First-principles data

a bilayer of WSSe (S-W-Se from the bottom) on WSSe (Se-W-S from the bottom) sliding from AbA BcB to AbA CaC stacking, at -4% biaxial strain, sites lettered from the bottom, anions in capitals; r2SCAN+rVV10 (remark: not checked against measurements); lattice constant (fixed at the lone layer's with this strain) 3.107 Å; magnitude of the electrostatic potential step across a lone WSSe layer on this lattice 0.756 V; change in the electrostatic potential step (vacuum above minus below) 104.6 mV; switchable 2D polarization (half the magnitude of the change in the vertical dipole per area) 0.463 pC/m; interlayer binding energy 22.80 meV/Å²; sliding barrier 12.90 meV per unit cell
PtSSe-on-PtSe2 bilayer, with the PtSSe layer ordered S-Pt-Se upward, going from AbC AcB to AbC BaC stacking by sliding, registry given bottom first, anions in caps, strained to a shared lattice constant a; r2SCAN+rVV10 (remark: not checked against measurements); lattice constant 3.646 Å; biaxial strain of the PtSe2 layer -1.12 %; biaxial strain of the PtSSe (S-Pt-Se from the bottom) layer 1.09 %; magnitude of the electrostatic potential step across a lone PtSSe layer on this lattice 0.736 V; change in the electrostatic potential step (vacuum above minus below) -178.5 mV; switchable 2D polarization (half the magnitude of the change in the vertical dipole per area) 0.790 pC/m
5-layer MoSe2 film, AbA–CaC–BcB–CaC–AbA stacked from the bottom, site letters run upward through the stack, cations lowercase and anions uppercase; optB86b-vdW (remark: not checked against measurements); lattice constant (fixed at the lone layer's) 3.291 Å; electrostatic potential step (vacuum above minus below) 0.0 mV; out-of-plane 2D polarization (positive upward) 0.000 pC/m
a 6-layer stack of BN in Ab Bc Ca Ab Ca Bc stacking, sites lettered from the bottom, anions in capitals; rev-vdW-DF2 (remark: not checked against measurements); lattice constant (fixed at the lone layer's) 2.509 Å; electrostatic potential step (vacuum above minus below) 141.8 mV; out-of-plane 2D polarization (positive upward) 1.256 pC/m
ZrSSe/ZrSe2 van der Waals bilayer sliding from AbC AbC to AbC BcA stacking, upper ZrSSe layer with Se facing ZrSe2, S facing vacuum and Zr in between, registry given bottom first, anions in caps, strained to a shared lattice constant a; optB86b-vdW (remark: not checked against measurements); lattice constant 3.735 Å; change in the electrostatic potential step (vacuum above minus below) -1.8 mV; switchable 2D polarization (half the magnitude of the change in the vertical dipole per area) 0.008 pC/m
bilayer of HfSSe (S-Hf-Se from the bottom) on HfSSe (Se-Hf-S from the bottom) sliding from AcB CaB to AcB AbC stacking, site letters run upward through the stack, cations lowercase and anions uppercase; LDA (remark: not checked against measurements); lattice constant (fixed at the lone layer's) 3.618 Å; change in the electrostatic potential step (vacuum above minus below) 78.4 mV; switchable 2D polarization (half the magnitude of the change in the vertical dipole per area) 0.347 pC/m; sliding barrier 10.39 meV per unit cell; sliding barrier per area 0.916 meV/Å²; peak interlayer shear stress 222 MPa
5-layer stack of H-MoTe2 in AbA BcB AbA BcB CaC stacking, site letters run upward through the stack, cations lowercase and anions uppercase; LDA (remark: not checked against measurements); lattice constant (fixed at the lone layer's) 3.465 Å; electrostatic potential step (vacuum above minus below) -139.8 mV; out-of-plane 2D polarization (positive upward) -1.238 pC/m